First-principles data

| Compound | Space group | Case | Method | Remark | Result |
|---|---|---|---|---|---|
| rhombohedral Nb2Ta2Hf (10-10) surface | R-3m, #166 | 10.9 Å thick layer | BEEF-vdW | doubtful: it includes the strain energy of another functional's geometry | E_surf 2.47 J/m^2 |
| CaPtH4 | Immm | (100) surface, 3.9 Å film | DFT (r2SCAN) | - | CBM depth below vacuum 3.16 eV |
| hexagonal AlB2P3 | P63mc, #186 | germanium-on-boron substitution (site 2 of 2), substituted fraction x = 1/16 | rev-vdW-DF2 | doubtful: it includes the strain energy of another functional's geometry | ΔE_sub 1.63 eV |
| cubic MoNaF6 | Fm-3m, #225 | - | SCAN+rVV10 | - | magnetic moment per atom 0.12 Bohr magnetons per atom |